First-principles data

Formula & Symmetry & Theory & Shear modulus μ [GPa] & Young's modulus of elasticity [GPa] \\
\hline
BaRu$_2$O$_7$ & #40 & r²SCAN & 25 & 65 \\